First-principles data

formula  case  functional  remark  result
(Li, P)-codoped w-AlN with Li on 16.7% and P on 16.7% of cation sites  stress-free, one quasi-random Al32Li8P8N48 cell  r2SCAN  the same calculation in r2SCAN+rVV10 missed its lab check  in-plane optical dielectric constant (perpendicular to c) 4.47; optical dielectric constant along the c-axis 4.66
an isolated pair of neutral Al and Ti atoms  lowest electronic state found, the interaction energy over the bare nuclei's repulsion  scalar-relativistic r2SCAN  not checked against measurements  screening function φ(0.45 Å) 0.0948; screening function φ(0.5 Å) 0.0777; screening function φ(0.6 Å) 0.0548; screening function φ(0.7 Å) 0.0412